DFT results

r2SCAN on HSE06 geometries predicts that Fe on Ga's site in wurtzite GaN in P63mc (charge -1, spin 2, about Cs symmetry, nucleus: Ga with 4 N at 1.91 to 1.96 Å, 3.17 Å from the atom with the most spin, mean of 2 alike) has a nuclear quadrupole coupling constant (NQCC) of gallium-69 of -11.7 MHz and a net unpaired spin inside the atomic Voronoi polyhedron of 0.009 electrons.

HSE06 predicts that a Ga monovacancy in monoclinic gallium oxide (charge 0, spin 1/2, on the Ga site with 4 O at a mean 1.84 Å, about C1 symmetry, nucleus: Ga with 5 O at 1.87 to 2.08 Å, part of the defect, 3.19 Å from the atom with the most spin) (remark: this charge is never the stable one) has a nuclear quadrupole coupling constant (NQCC) of gallium-69 of -27.0 MHz, a nuclear quadrupole coupling asymmetry η of 0.89, a net unpaired spin inside the atomic Voronoi polyhedron of -0.001 electrons and a p-orbital spin population in the atom's PAW sphere of -0.001 electrons.

r2SCAN on HSE06 geometries gives the complex formed by a Sn substitutional on Ga and a Ga monovacancy in IGZO in P2/m, monoclinic (Ga and Zn ordered in rows, charge -1, spin 1/2, about C1 symmetry, nucleus: Ga with 5 O at 1.85 to 2.21 Å, 1.88 Å from the atom with the most spin) (remark: this charge is never the stable one) a nuclear quadrupole coupling constant (NQCC) of gallium-69 of -12.6 MHz and a net unpaired spin inside the atomic Voronoi polyhedron of -0.009 electrons.